r2SCAN run on wurtzite BP, [1-100]–[11-20] shear strain: +6.75% finished: me* = 0.31 m₀ [experiment: unstrained BP (zincblende, F-43m): electron mass = 0.67 m_e (300 K)]
rVV10 run on α-CF4, P = 8 GPa finished: me* = 0.66 m₀
PBEsol run on KH2PO3S in Cm, +1% biaxial strain in the (001) plane finished: me* = 0.45 m₀
HSE06 run on In2Sb4O8BrCl in I4/mmm finished: me* = 0.27 m₀
r2SCAN run on HfZr3O8 in R-3m finished: me* = 0.94 m₀
EV93 run on CdAl2O4 in P2_1/m, monoclinic finished: me* = 0.38 m₀
vdW-DF run on AlTeF in P-1, triclinic finished: me* = 0.38 m₀
r2SCAN run on chalcopyrite MgGeP2, (001) in-plane biaxial strain of +2% finished: me* = 0.36 m₀
LDA run on Ca3GeO5 in P-43m, cubic finished: me* = 0.42 m₀
r2SCAN run on MgPbP2 in I-42d, tetragonal finished: me* = 0.10 m₀
PBEsol run on InGa6P3As4 in R3m, rhombohedral, (0001) biaxial strain, ε∥ = +3%, ε⊥ = 0 (remark: doubtful: the gap is so narrow that the bands may be inverted) finished: me* = 0.03 m₀
r2SCAN run on NaRhS2 in R-3m, rhombohedral finished: me* = 0.40 m₀